Simulation summary

compound, system, functional, remark, result
abstraction reaction WO2Cl2 + CH3 → WO2Cl + CH3Cl in the gas phase, -, ωB97X-D3(BJ), -, S(products) − S(reactants) at 298 K and 1 bar 23.2 J/(mol K); change in zero-point energy on reaction 16.0 kJ/mol
Ba-alloyed SrTiO3 perovskite with 3 Ba on the Sr sublattice per 4 formula units, "lowest arrangement found, (111) film at 0% biaxial strain, space group Pm, pseudocubic axes a ≤ b ≤ c, single domain at 0 K and fixed strain", LDA, "the same calculation in r2SCAN+rVV10 missed its lab check; for one orientation of the dopants; the cell is polar, so this may be a frozen ferroelectric's response; omits the quantum motion that keeps real SrTiO3 non-polar", lowest principal static dielectric constant 77.0; intermediate principal static dielectric constant 148; largest principal static dielectric constant 184
amorphous In-Ga-Zn-O (In:Ga:Zn = 1:1:4), "O atom (bonded to 1 Ga and 2 Zn; 3.93 Å from the defect) at an O vacancy (charge 0; the missing O was bonded to 4 Zn; nearest metals Zn at 1.7 Å, Zn at 1.9 Å, Zn at 1.9 Å, Zn at 3.0 Å and In at 3.4 Å)", r²SCAN, such values missed their lab check; a learned potential made the glass, C_Q(¹⁷O) -2.70 MHz; ηQ 0.72
CH3NHCCH2(ads) → CH2CNHCH2(ads) + H(ads) on the Ni(111) surface, -, harmonic transition-state theory on RPBE//rev-vdW-DF2, -, "log10 of the forward rate constant in s⁻¹ at 200 °C 3.2; log10 of the forward rate constant in s⁻¹ at 300 °C 4.9; log10 of the forward rate constant in s⁻¹ at 400 °C 6.1; log10(k_rev/s⁻¹) at 300 °C, per site at unit coverages 6.4"
low-density a-InGaZnO4 model with ρ = 4.75 g·cm⁻³, "O atom (bonded to 2 In and 1 Zn at 1.92 to 2.18 Å), pristine structure from quench run 6", HSE06 on r²SCAN geometries, such values missed their lab check; a learned potential made the glass, C_Q(¹⁷O) 4.20 MHz
amorphous Si3N4 with 4.3×10¹⁴ cm⁻² NH2 and 4.3×10¹⁴ cm⁻² NH, "reaction N-H* + SiPh(OMe)3 → N-SiPh(OMe)2* + MeOH (SiPh(OMe)3 = trimethoxy(phenyl)silane), 1.16 nm² surface unit cell, gas-phase pressure of 10 Pa", transition-state theory on optB88-vdW//r²SCAN+rVV10, r2SCAN+rVV10 missed its lab check on sticking probabilities; its edge-sharing tetrahedra may be unusually reactive; one patch of a glass that a learned potential made; the slab has a lower form, log10 of the rate constant of the reverse reaction in s⁻¹ at 250 °C 3.6; log10 of the reactive sticking probability at 250 °C -9.4
"aluminum-doped Hf0.5Zr0.5O2 in the polar Pca2_1 phase, Al on 6.25% of cation sites with compensating V_O on 1.56% of O sites", "(111) film, +2% epitaxial strain, one Hf15Zr15Al2O63 SQS supercell", r²SCAN+rVV10, -, volume/cation 33.80 Å^3; average polar anion displacement relative to the fluorite structure 0.200 Å; average biaxial film stress σf (compressive negative) 3.4 GPa
"TiCl4* dissociation to TiCl3* + Cl* over Ti-precovered (17.6 nm⁻²), Si-terminated C54-TiSi2(111)", periodic surface cell of 1.36 square nanometres, harmonic transition-state theory on rev-vdW-DF2, "this method missed its lab check on clean surfaces' barriers; the program warned about an electronic state; may be too fast, as any rise to the separated fragments isn't counted", log10 of the reactive sticking probability at 300 °C 0.0
interstitial C at the Σ27 35.4° asymmetric GB (1 -4 1)/(-11 -4 5) in fcc Rh, "site ranked 41 of 129 by stability with a machine-learned interatomic potential (1 = most stable), 1.09 solute atoms/nm²", PBEsol, not checked against measurements, solute segregation energy with respect to the most stable solute site in bulk Rh (negative for attraction) -0.48 eV
the gas-phase reaction Hf(CH3O)3Cp + Si(OH)(NH2)3 → Hf(OSi(NH2)3)(CH3O)2Cp + CH3OH, second reactant: a molecular model of a silanol on nitride; surface modeled: silicon nitride, transition-state theory with Eckart tunneling on ωB97M-V//ωB97X-D3(BJ), "not checked against measurements; overstated, as the saddle lies below the reactants", log10(k∞/k_coll) at 100 °C -3.4; log10(k∞/k_coll) at 200 °C -4.4; log10(k∞/k_coll) at 300 °C -5.0; log10(k∞/k_coll) at 400 °C -5.4
CHF3 on the 2×1 reconstructed Si(100) surface terminated by one H per dimer atom, "coverage 0.85 × 10¹⁴ cm⁻², molecular state", RPBE-D3//r²SCAN+rVV10, not checked against measurements, E_ads (negative for stable adsorption) -0.10 eV
an O dangling bond (backed by one Ge) near the interface of GeO2 on Ge(001) (model 2), "4.3 Å into the amorphous GeO2 from interface 2, Fermi level at the VBM of Ge, against H2 molecules", HSE06, one site in one model; not checked against measurements, "formation energy starting from the H-saturated site, charge state q = 0 3.09 eV; formation energy starting from the H-saturated site, charge state q = -1 2.07 eV"
the reaction Mo((CH3)3CN)2(N(CH3)2)2* → Mo((CH3)3CN)(N(CH3)2)2* + (CH3)3CN* on Mo(110) precovered with 1.1 (CH3)3CN per nm², 1.75 nm² cell, harmonic transition-state theory on optB88-vdW//rev-vdW-DF2, "the same calculation in rev-vdW-DF2 missed its lab check on clean surfaces' barriers; only an estimate, as no saddle converged; may be too fast, as any rise to the separated fragments isn't counted", "common logarithm of the reaction probability per surface collision from the gas phase at 300 °C, layer blocking not included 0.0"
"Ir(111), with a quarter layer of O in fcc hollows (2×2)", "I atom (bonded to 3 Ir of the surface; accepting an H bond from O) of reacted HI (split into I (on Ir) and H (on O)), coverage 0.98 per nm²", r²SCAN on r²SCAN+rVV10 geometries, other products may be lower, "ground-state QTAIM charge of I 0.00 e; final-state Bader charge of I, including the core-hole charge 0.16 e; Bader electrons gained by the adsorbate upon core-hole creation (overestimates the charge transfer) 0.84"
gaseous dimanganese decacarbonyl (Mn2(CO)10), "C atom (bonded to O and Mn; one of 10 alike), free molecule", PBEsol ΔSCF on r²SCAN+rVV10 geometries, "its lab check passed, but lacked some of these elements", C 1s photoelectron peak position on a vacuum-referenced binding-energy scale calibrated with one experimental line 293.59 eV; C 1s CLS relative to C coordinated to 4 H in an isolated CH4 molecule 2.75 eV
hydroxylated m-ZrO2(-111) surface (4.5 bridging OH/nm²), "reaction [C4H8O]H* + Hf(NMe2)4 → [C4H8O]Hf(NMe2)3* + HNMe2 (Hf(NMe2)4 = tetrakis(dimethylamido)hafnium) at a full inhibitor layer of butanal (bound by butanal + H* → C4H9O*; 3.0 per nm²), less one molecule per cell,, 1.33 nm² periodic slab model", r²SCAN+rVV10, not checked against measurements; the separated products may be too high, "reaction energy to the fully separated products, referenced to the separated reactants -1.17 eV"
gas-phase ion-pair formation e⁻ + RhCp(CO)(NMe3) → RhCp(NMe3)⁻ + CO⁺ + e⁻, -, B2GP-PLYP-D3(BJ)//ωB97X-D3(BJ), not checked against measurements; the double hybrid and the other functionals disagree; a ground state's spin is unsure; spin-contaminated; an electronic state is unsure, thermodynamic threshold (T = 0 K) 17.16 eV
porous low-k organosilicate glass (SiCOH) with two methyl groups per three Si atoms (simulated as Si27C18O45H54), "one HF molecule, lowest-energy site in one cell, centered 2.54 Å from the nearest atom of the pristine glass, shortest contact H–O 1.69 Å", r²SCAN on r²SCAN+rVV10 geometries, not checked against measurements; the glass is a bond-switching model, "dissolution energy (referenced to the free gas, negative if favorable) -0.42 eV"
the gas-phase reaction AsI3 + NH3 → AsI2(NH2) + HI, -, r²SCAN-D4//PBE0-D3(BJ), not checked against measurements; the saddle lies below the separated products; the barrier from the reactants' complex may be much higher, "HTS − ΣH(separated reactants) at 298 K, one step 46.5 kJ/mol"
individual copper atom on a bare (0001)-oriented alpha-Al2O3 substrate, -, rev-vdW-DF2, the same calculation in r2SCAN+rVV10 missed its lab check on metal adatoms, atomic adsorption energy with respect to the isolated atom (negative means binding) -1.067 eV
vapor-phase elimination of atomic H from WH2F to give WHF, -, r²SCAN-D4//ωB97X-D3(BJ), not checked against measurements, bond dissociation energy D_0 3.02 eV
bare rutile TiO2(110), "ordered monolayer of the phosphonic acid C12H27O3P (R-PO(OH)2 → RPO3H* + H*, R = dodecyl, H* on a surface anion), molecular coverage 5.23 nm⁻², 2 per periodic cell", rev-vdW-DF2, "this kind of calculation missed its lab check; sensitive to the slab's thickness; such changes were mostly too negative; not every molecule is bonded to the surface; protons moved, so the layer isn't quite the equation's product", WF shift vs. uncoated substrate (flat-band vacuum-level step) -1.60 eV
In-Zn-O in the amorphous phase (In:Zn at. ratio 1:3), "O atom (bonded to 2 In and 1 Zn; to 2 In and 2 Zn without the defect; 2.44 Å from the defect) at an O vacancy holding two H (charge +2; as one H on metal and a hydroxyl; the missing O was bonded to 2 In and 2 Zn; nearest metals Zn at 1.8 Å, Zn at 2.3 Å, In at 2.5 Å, In at 2.6 Å and Zn at 2.8 Å)", LAK on r²SCAN geometries, such values missed their lab check; a learned potential made the glass, C_Q(¹⁷O) 4.26 MHz
SiH3(a) → SiH2(a) + H(a) on the Si-terminated (10-12) face of TaSi2, -, harmonic transition-state theory on rev-vdW-DF2, this method missed its lab check on barriers, "log10 of the forward rate constant in s⁻¹ at 200 °C 11.9; log10 of the forward rate constant in s⁻¹ at 300 °C 12.1; log10 of the forward rate constant in s⁻¹ at 400 °C 12.2; log10(k_rev/s⁻¹) at 300 °C, per site at unit coverages 9.0"